r2SCAN+rVV10//rev-vdW-DF2 run on reaction chd* → cyclo[CH2CHCHCHCHCH]* + H* on Ru(0001) precovered with 3.1 Me-amd per nm², 1.59 nm² cell, Me-amd: N,N'-dimethylacetamidinate, chd: 1,3-cyclohexadiene (remark: the same calculation in rev-vdW-DF2 missed its lab check on clean surfaces' barriers; it binds differently on the clean surface; the clean surface's cell may differ in width) finished: TS energy shift, covered minus clean surface, gas-referenced = 2.56 eV
r2SCAN+rVV10//rev-vdW-DF2 run on reaction MoO₂Cl₂* + B* → MoO₂Cl* + BCl* on Mo(321) precovered with 16.2 B per nm², cell cross-section 1.11 nm^2 (remark: the same calculation in rev-vdW-DF2 missed its lab check on clean surfaces' barriers; the barrier may be far too high, as the path may not begin at the reactant's lowest pose; the surface itself rearranges; the layer rearranges into a higher form than its reference, and a lower one may exist; the search may have missed a lower arrangement of the layer; the clean surface's value is doubtful) finished: TS energy shift, covered minus clean surface, gas-referenced = 3.67 eV
rev-vdW-DF2 run on H₂O₂* → 2 OH* on Rh(111) with 1.9 EtCp/nm² preadsorbed, cell cross-section 1.57 nm^2 (remark: this method missed its lab check on clean surfaces' barriers; the clean surface's cell may differ in width; the clean surface's value is doubtful; the top lies below the separated reactants or products) finished: TS energy shift, covered minus clean surface, gas-referenced = -0.08 eV
optB88-vdW//rev-vdW-DF2 run on surface reaction HCOOH_ads → COOH_ads + H_ads on Ir(211) with 1.8 × 10¹⁴ cm⁻² of preadsorbed CH₂CHCH₂, cell cross-section 1.09 nm^2 (remark: the same calculation in rev-vdW-DF2 missed its lab check on clean surfaces' barriers; the clean surface's value is doubtful) finished: TS energy shift, covered minus clean surface, gas-referenced = 0.07 eV